First-principles data

1. Rh_5 adsorbed on TMS-functionalized α-cristobalite SiO2(101) (2.4 O-TMS and 2.4 OH groups per nm²): r2SCAN+rVV10 (remark: this method missed its lab check; reactions weren't searched for, so a lower one may exist) energy difference E(surface bonds broken) − E(lowest intact form) -0.20 eV